First-principles data

According to rVV10, GeCl2F3I [Cmce] has an average electron effective mass of 0.83 mₑ.
At the r2SCAN+D3(BJ) level, triclinic C$_{17}$H$_{13}$F$_3$O$_5$S [P$\bar{1}$, No. 2] (pressure: 2 GPa) shows an average electron effective mass of 3.75 mₑ.
At the rVV10 level, orthorhombic C$_4$H$_6$O$_2$ [Fdd2, No. 43] shows an average electron effective mass of 1.67 mₑ.
According to SG4, monoclinic C$_4$H$_9$N$_5$ [C2/c, No. 15] (under biaxial strain of -0.5% in the (001) plane) has an average electron effective mass of 4.62 mₑ.
According to r2SCAN-L, SrZrN2 [I-42d] has an average electron effective mass of 0.57 mₑ.
According to rVV10, monoclinic C$_4$O$_2$S$_4$ [P2$_1$/c, No. 14] (pressure: 1 GPa) has an average electron effective mass of 3.40 mₑ.
At the DFT (r2SCAN) level, tetragonal bismuth tantalate [I4$_1$/amd, No. 141] shows an average electron effective mass of 0.51 mₑ.
At the DFT (PBEsol) level, InSn2TaO6 [Fm-3m] shows an average electron effective mass of 0.25 mₑ.
At the DFT (r2SCAN) level, Ga5P3Se3 [Pmm2] shows an average electron effective mass of 0.22 mₑ.
According to SG4, rhombohedral phosphorus [R$\bar{3}$m, No. 166] has an average electron effective mass of 0.45 mₑ. Measurements on P (black phosphorus, Cmce) find an electron mass of 0.38 m_e (single crystal, cyclotron mass, field perpendicular to ab plane, 10.4 meV, cyclotron resonance).
At the DFT (r2SCAN) level, tetragonal GaKGeO$_4$ [I$\bar{4}$, No. 82] (-1% uniaxial deformation along [110]) shows an average electron effective mass of 0.52 mₑ.
At the DFT-LDA level, C2H6Zn [P21/c] shows an average electron effective mass of 1.13 mₑ.
At the DFT-LDA level, monoclinic InScY$_2$N$_4$ [C2/m, No. 12] shows an average electron effective mass of 0.37 mₑ.
At the r2SCAN+rVV10 level, rhombohedral Zn$_2$Cd$_3$Se$_4$Te [R3m, No. 160] (remark: doubtful: the gap is so narrow that the bands may be inverted) shows an average electron effective mass of 0.08 mₑ.
According to vdW-DF-cx, monoclinic germanium(IV) fluoride [C2/c, No. 15] (under biaxial strain of +2% in the (010) plane) has an average electron effective mass of 1.01 mₑ.
At the PBEsol+D3(BJ) level, rhombohedral CsICl$_6$ [R$\bar{3}$, No. 148] (under biaxial strain of -1.5% in the (0001) plane) shows an average electron effective mass of 1.07 mₑ.